First-principles data

formula & symmetry & functional & ω$_{max}$(Γ) without LO-TO splitting [1/cm] \\
\hline
sulvanite Cu$_{3}$NbSe$_{4}$ & P$\bar{4}$3m, no. 215 & r2SCAN+rVV10 & 317 \\
cubic SCl$_{4}$ & I$\bar{4}$3m, no. 217 & r2SCAN+D4 & 441 \\
cubic Cs$_{2}$SnGeBr$_{6}$ & Fm$\bar{3}$m, no. 225 & r2SCAN+rVV10 & 165 \\
SrTiGeO5 & C2/c & r²SCAN & 867 \\